formula & system & method & remark & result \\
\hline
α-cristobalite SiO2(101) with 4.9 F per nm² & ligand transfer F* + Ga(CH3)3 → CH3* + GaF(CH3)2, which hands CH3 to a top Si atom (originally bonded to 3 O and 1 F), 1.63 nm² cell & HSE06-D3(BJ)//r2SCAN+rVV10 & r2SCAN+rVV10 missed its lab check on barriers & E_a from the adsorbed state 1.05 eV; E_TS relative to the separated reactants 0.63 eV; reverse barrier from the adsorbed products 0.97 eV; effective barrier including desorption, defined as the largest rise from any state to a later state 1.05 eV \\
Si(110) surface with each topmost Si atom bonded to one H atom & etch step (*Si)(*SiH)2SiCl + H2O(g) → (*Si)(*SiH)SiCl(OH) + *SiH2 (H2O breaking the Si-Si chain bond), lateral cell size: 1.25 nm² & RPBE//r2SCAN+rVV10 & r2SCAN+rVV10 missed its lab check on barriers & E_a (from the adsorbed state) 2.69 eV; E_TS (relative to separated reactants) 2.70 eV; backward barrier 1.50 eV \\